Computed values

At the TASK level, a Ga vacancy near the interface of Al2O3 on GaN(0001) (6.1 Å into the GaN from interface 1 (Ga-face (0001) GaN against Al<sub>2</sub>O<sub>3</sub>), site bonded to 4 N) (remark: one site in one model; not converged with the cell's size; the same calculation in HSE06 missed its lab check) shows a U_eff = E(q+1) + E(q−1) − 2E(q) at q = -2 of 0.42 eV. According to LC-ωPBE-D3(BJ)/SMD//B3LYP-D4, the aqueous cleavage of the Si-Ge bond of SiH2(GeH3)-GeH3 (a cluster model of SiGe) by water (helped by ethylenediamine) (3 further explicit waters, etchant at 1 mol/L, associative path) (remark: this method missed its lab check; no saddle was found, so a constrained structure stands in for it) has a free energy of the second transition state (Si–Ge bond breaking) relative to the isolated reactants at 25 °C of 73.6 kJ mol⁻¹. At the r2SCAN + Kubo-Greenwood on PBEsol geometries level, Nb randomly substituted for Si in NbSi<sub>2</sub> (P6<sub>2</sub>22, no. 180) (concentration 9% on the silicon sublattice, 5.8 per 100 sites overall, frozen ions, orientationally averaged) (remark: not checked against measurements) shows a residual electrical resistivity of 185 uOhm cm and a residual resistivity per unit defect concentration of 32 μΩ cm per % of sites. At the scalar-relativistic PBE0 level, the isolated neutral Co–Hg diatomic system (pair energy minus the sum of the isolated-atom energies, lowest state found) (remark: not checked against measurements) shows a pair potential V(r) at r = 1.4 Å of 32.38 eV, a pair potential V(r) at r = 1.5 Å of 21.44 eV, a pair potential V(r) at r = 1.6 Å of 13.96 eV, a pair potential V(r) at r = 1.8 Å of 5.620 eV, a pair potential V(r) at r = 2 Å of 1.982 eV and a pair potential V(r) at r = 2.2 Å of 0.501 eV.